Within DFT-r2SCAN, near-interface Hf_Si in the HfO₂/Si(001) system (0.4 Å on the HfO₂ side of interface 2, the lower Si(001)/HfO₂ interface, site bonded to 2 O, 2 Si) (remark: one site in one model; includes a wider rearrangement of the stack; the same calculation in HSE06 missed its lab check) is found to have a transition level above valence band of Si (+1/0) of 0.21 eV.

The reaction O-H* + SiH2Me2 → O-SiHMe2* + H2 (first ligand exchange) on α-cristobalite SiO₂(101) surface with 4.9 single silanol groups/nm² (slab area 1.63 nm² per cell) was studied in transition-state theory on RPBE//r²SCAN+rVV10 (remark: r2SCAN+rVV10 missed its lab check on barriers), where its log10 of the rate of crossing the barrier in s⁻¹ (from the gas at 1 Torr, per free site, 100 °C) equals -24.1, its log10 of the rate of crossing the barrier in s⁻¹ (from the gas at 1 Torr, per free site, 200 °C) equals -18.7, its log10 of the rate of crossing the barrier in s⁻¹ (from the gas at 1 Torr, per free site, 300 °C) equals -15.2 and its log10 of the rate of crossing the barrier in s⁻¹ (from the gas at 1 Torr, per free site, 400 °C) equals -12.7.

Within LAK on r²SCAN geometries, an O atom (bonded to 2 In and 2 Zn; 3.35 Å from the defect) at an O vacancy holding one H (charge -1; as H on metal; the missing O was bonded to 2 In and 2 Zn; nearest metals Zn at 2.1 Å, In at 2.2 Å, In at 2.3 Å, Zn at 2.8 Å and Zn at 3.0 Å) in amorphous In-Zn-O with In:Zn = 1:3 (remark: such values missed their lab check; a learned potential made the glass; it may ionize in a larger cell; metals trap two of the electrons, and in HSE06 such forms are almost never as stable as charge +1) is found to have a quadrupole coupling C_Q of ¹⁷O of 3.39 MHz.

Within rev-vdW-DF2, MoI4 adsorbed on Si-terminated Mo3Si(110) precovered with 7.4 CH3 per nm² (1.35 nm² cell) (remark: the layer has a lower arrangement that the search missed) is found to have a longest Mo-I bond length within the adsorbate of 2.59 Å.

Within r²SCAN+rVV10, a shorted capacitor of tetragonal (P42/nmc) Hf0.5Zr0.5O2 (100) between O-ended RuO2(100) electrodes (8 cation planes thick, ordered alloy, clamped to the polar phase's lattice, pseudocubic indices, fourfold axis in the plane along the polar phase's long axis, rutile RuO2 strained to fit the film, abrupt single-domain model, planes counted from an interface, mean of both sides) (remark: not checked against measurements; an electrode reconstructed) is found to have a density of states at the Fermi level in cation plane 1 of 0.045 per eV per cation, a density of states at the Fermi level in cation plane 2 of 0.0023 per eV per cation, a density of states at the Fermi level in cation plane 3 of 0.000215 per eV per cation and a density of states at the Fermi level in cation plane 4 of 2.55e-05 per eV per cation.

Within harmonic transition-state theory on r²SCAN+rVV10//rev-vdW-DF2, HCHO* → CH₂* + O* on Rh(111) with 2.5 nm⁻² of preadsorbed N,N'-dimethylacetamidinate (1.57 nm² cell, Me-amd: N,N'-dimethylacetamidinate) (remark: the same calculation in rev-vdW-DF2 missed its lab check on clean surfaces' barriers; any barrier to entering the layer is left out; the slab's lower magnetic state isn't used) is found to have a log10 of the reaction probability per collision from the gas (300 °C, if the layer doesn't block it) of -1.7.

An O atom (bonded to 3 In; 2.83 Å from the defect) at interstitial H (charge -1; as a hydroxyl; nearest metals Ga at 2.6 Å, In at 2.7 Å, In at 2.7 Å, Zn at 2.8 Å and Zn at 2.8 Å) in non-crystalline In–Ga–Zn oxide with [In]:[Ga]:[Zn] = 3:1:2 was studied in DFT-r2SCAN (remark: not checked against measurements; a learned potential made the glass; metals trap two of the electrons, and in HSE06 such forms are almost never as stable as charge +1; includes a lasting rearrangement of the glass; without the cell's charged background, about 0.2 eV higher per unit of positive charge; with the core hole its sign may differ), where its initial-state O 1s binding-energy shift (relative to its element's mean in the defect-free film) equals -0.20 eV and its initial-state O 1s binding-energy shift (relative to the same atom without the defect) equals -0.20 eV.

Within RPBE//rev-vdW-DF2, Cu(C₂H₄) adsorbed on Al/Cu-terminated θ-CuAl₂ (101) slab (remark: the same calculation in rev-vdW-DF2 missed its lab check) is found to have a formation energy (against Cu(s), CH4(g) and H2(g)) of 2.22 eV.

A vanadium-on-Ti substitution in anatase (TiO₂) (overall spin moment 1 μB when the defect charge is +2, 0 μB when it is +1) was studied in HISS (remark: the same atoms are lower as another defect; the host also self-traps holes; such values missed their lab check), where its vertical photoionization energy (hole release from charge +2) equals 2.89 eV.

An In atom (bonded to 5 O; 3.64 Å from the defect) at an O vacancy holding one H (charge -1; as H on metal; the missing O was bonded to 2 In and 2 Ga; nearest metals Ga at 1.8 Å, In at 2.4 Å, Ga at 2.5 Å, In at 3.1 Å and In at 3.3 Å) in amorphous In-Ga-Zn oxide (In:Ga:Zn = 2:3:1) was studied in HSE06 on r²SCAN geometries (remark: such values missed their lab check, which had only other elements; a learned potential made the glass; it may ionize in a larger cell; metals trap two of the electrons, and in HSE06 such forms are almost never as stable as charge +1), where its quadrupole coupling C_Q of ¹¹⁵In equals 211 MHz.

An In atom (bonded to 6 O; 3.87 Å from the defect) at an O vacancy (charge +2; the missing O was bonded to 2 In and 2 Zn; nearest metals Zn at 2.2 Å, In at 2.5 Å, Zn at 2.6 Å, In at 2.7 Å and Zn at 3.6 Å) in non-crystalline In–Ga–Zn oxide with [In]:[Ga]:[Zn] = 3:1:1 was studied in DFT-r2SCAN (remark: not checked against measurements; a learned potential made the glass; without the cell's charged background, about 0.2 eV higher per unit of positive charge; with the core hole its sign may differ), where its initial-state In 1s binding-energy shift (relative to its element's mean in the defect-free film) equals 0.07 eV and its initial-state In 1s binding-energy shift (relative to the same atom without the defect) equals 0.15 eV.

Sb on La's site in hexagonal La2O3 [P-3m1] (charge -1, spin 1/2, about Cs symmetry, nucleus: O with 1 Sb at 2.16 Å and 3 La at 2.34 to 2.48 Å, 2.16 Å from the atom with the most spin, mean of 2 alike) was studied in DFT-HSE06 (remark: this charge is never the stable one), where its net p spin on the atom (in its PAW sphere) equals 0.060 electrons.

Within rev-vdW-DF2, W substituting for Ni at the coincidence interface of NiAl(110) with two sheets of graphene (one solute atom per 1.04 nm², matched at 9:20 surface cells, rotated by 30°, graphene strained by 0.8% and -1.2%) (remark: not checked against measurements; an idealized interface, with no sites tried inside the graphene) is found to have a segregation energy from a substitutional site in bulk NiAl (negative if bound) (most stable site) of -0.04 eV.

Within TASK, interstitial O near the interface of Al2O3 on cation-terminated In0.5Ga0.5As(001) (0.7 Å into the In0.5Ga0.5As from interface 2, the lower cation-terminated (001) face of In0.5Ga0.5As against Al2O3, bonded to 1 Al + 1 Ga + 1 In at charge 0, bonded to 1 Al + 1 Ga at charge -2) (remark: one site in one model; the defect moves or rebonds away from this site; not converged with the cell's size; the same calculation in HSE06 missed its lab check) is found to have a transition level above valence band of In0.5Ga0.5As (0/-2) of 0.53 eV.

4H-SiC:Sb (P63mc, 0.781% of C sites, [Sb] = 3.8×10²⁰ cm⁻³) (periodic supercell, dopant charge state q = 0, h site next to 4 Si, undoped r2SCAN cell parameters, site point group 3m, SOC not included) was studied in LAK on r²SCAN geometries (remark: not checked against measurements; another form is close in energy, and other methods may prefer it; its carriers are neither clearly free nor bound), where its shift on doping of the lowest level into which the conduction band edge splits equals -0.325 eV, its spectral weight of the lowest level into which the conduction band edge splits equals 20 %, its shift on doping of the second-lowest level into which the conduction band edge splits equals -0.047 eV, its spectral weight of the second-lowest level into which the conduction band edge splits equals 8 %, its shift on doping of the third-lowest level into which the conduction band edge splits equals -0.003 eV and its spectral weight of the third-lowest level into which the conduction band edge splits equals 66 %.

The reaction Sn* + 4 F* + 3 HNMe2(g) → Sn vacancy + SnF(NMe2)3(g) + 3 HF(g) at a top Sn atom (originally bonded to 6 F) on SnF4(001) (1.65 nm² cell) was studied in RPBE//r²SCAN+rVV10 (remark: r2SCAN+rVV10 missed its lab check on which materials etch), where its overall reaction energy per atom removed equals 3.38 eV.

A Zn atom (bonded to 4 O at 1.95 to 2.19 Å and 1 Cl at 2.38 Å; bonded to the added Cl; 2.2 Å into the amorphous InGaZnO4 from the interface) at an O vacancy with added Cl (charge +1; 3.3 Å into the amorphous InGaZnO4 from the interface) in a stack of amorphous SiO₂ on an amorphous InGaZnO₄ substrate was studied in PBEsol ΔSCF on HSE06 geometries (remark: atoms' shifts narrowly missed their lab check; one small model of the interface; includes a wider rearrangement of the stack), where its core-level Zn 2p binding-energy shift (relative to the mean line inside the amorphous InGaZnO4 without the defect) equals 0.62 eV, its initial-state part of the Zn 2p shift (relative to the mean line inside the amorphous InGaZnO4 without the defect) equals 0.66 eV and its final-state (screening) part of the Zn 2p shift (relative to the mean line inside the amorphous InGaZnO4 without the defect) equals -0.04 eV.

Within DFT-r2SCAN, an extra P atom in amorphous WSi2 (relaxed from the largest voids, mean over sites) (remark: this method missed its lab check; a learned potential made the glass; single hops understate the barrier to diffusion) is found to have a barrier of the easiest single hop of 1.05 eV and a solution energy at the easiest hop's saddle (against bulk P) of 1.37 eV.

Br at the coincidence interface of Cu(111) with N-terminated TiN(111) (one solute atom per 0.66 nm², matched at 4:3 surface cells, rotated by 30°, TiN strained by -2.4% and -2.4%) was studied in DFT-r2SCAN (remark: not checked against measurements; an idealized interface, with no sites tried inside the TiN), where its free-surface segregation energy from a substitutional site in bulk Cu (negative if bound) (solute on the TiN fracture surface) equals -4.04 eV.

Within DFT-PBEsol, the band of the C-C stretch of CH3 bonded to C (mixed with the N-C stretch of CH2 bonded to C and N; the lower in wavenumber of 2 such; 2 modes per cell) at the reacting site after the step Si-H* + Hf(NEtMe)4 → Si-Hf(NEtMe)3* + HNEtMe on Si0.5Ge0.5(100)-(2×1), with one H on each dimer atom (1.2 nm² cell) (remark: one random arrangement of the alloy; the product may have lower forms) is found to have a harmonic wavenumber (intensity-weighted mean) of 883 cm-1.

a single In adatom on Si(100)-(2×1), with one H on each dimer atom was studied in r²SCAN+rVV10, where its distance to the nearest H atom (at the easiest hop's saddle) equals 2.58 Å, its height above the clean surface's outermost atom (at the easiest hop's saddle) equals -0.70 Å, its Bader charge (at the easiest hop's saddle) equals 0.41 e and its magnitude of its Hirshfeld spin moment (at the easiest hop's saddle) equals 0.27 μB.

Within DFT-r2SCAN, Ni₃Si [#221] (Cu₃Au-type, simple shear on the (111) plane in the [11-2] direction, other stress components relaxed) is found to have a distance between the Ni-Si neighbours that the load stretches most (at 0% shear strain) of 2.448 Å, a distance between the Ni-Si neighbours that the load stretches most (at 1.4% shear strain) of 2.463 Å and a distance between the Ni-Si neighbours that the load stretches most (at 3.5% shear strain) of 2.487 Å.

Within optB88-vdW//rev-vdW-DF2, the surface reaction Si₃H₈* → SiH₃SiH₂SiH₂* + H* on the silicon-terminated (111) face of C54-phase TiSi₂ at an initial N(CH₃)₂ coverage of 3.7 per nm² (cell cross-section 1.36 nm^2) (remark: not checked against measurements; an adsorbed state may be short-lived; it may split as it lands; the layer rearranges into a higher form than its reference, and a lower one may exist) is found to have a reaction energy (each species adsorbed separately) of -0.06 eV.

Within DD-r²SCAN, the S–vacancy pair (S_Ge–V_Ge) in Ge (overall spin moment 0 μB when the defect charge is 0, 1 μB when it is -1) (remark: the spin is unsure; depends on the cell's size) is found to have a mass-weighted displacement ΔQ between the charge states (0/-1) of 1.84 amu^½ Å and a largest displacement of an atom between the charge states (0/-1) of 0.08 Å.